According to r2SCAN+rVV10, TaInOF$_4$ (#2) has a formation energy of -3.0 eV/atom.
According to DFT (PBE), Ga$_2$Ni (#225) has a formation energy of -0.3 eV/atom.